When Sr4Ir4Ga2SiGe (space group I4mm, No. 107) is calculated with HISS+SOC, the calculated VBM–CBM gap is 0.0 eV. When Mn6S4SeTe (space group Cm, No. 8) (+1.5% uniaxial strain along [001]) is calculated with SOGGA (remark: not the ground state), the calculated VBM–CBM gap is 0.0 eV. When CuAuSn (space group I4/mmm) is calculated with PBEsol+D3(BJ), the calculated VBM–CBM gap is 0.0 eV. When C20H17ClN2O4 (space group P1, No. 1) (at 1.5 GPa) is calculated with HSE06+D3(BJ), the calculated VBM–CBM gap is 4.0 eV.